Computed values

Crystal, Symmetry, Case, Functional, Calculated minimum direct band gap [eV], observed
trigonal GaAl2Sb3, #156, -, PBEsol, 0.477, -
monoclinic ZnSn2GeO4, #8, -, LDA, 1.724, -
trigonal GeSSe, #156, "+1% [1-100] uniaxial strain, lateral dimensions fixed", r2SCAN+rVV10, 1.010, -
cubic Na2Zn3Te4, #215, +1% biaxial strain parallel to (111), HSE06@PBE, 1.798, -
monoclinic Al2B4N5P, #8, -, rev-vdW-DF2, 1.412, -
Ge5SiP6, Cm, "+2.4% uniaxial strain along [100], other dimensions held", PBE0@PBE, 1.577, -
rhombohedral GaInO3, #148, lattice fixed to that of ScInO3, r2SCAN, 1.817, "unstrained GaInO3 (β-Ga2O3 type, C2/m): band gap = 3.3 eV (approximate)"
SnO, Pmn21, +5.4% shear strain between [001] and [100], HSE06@PBE, 2.554, unstrained SnO (P4/nmm): smallest direct gap = 2.27 eV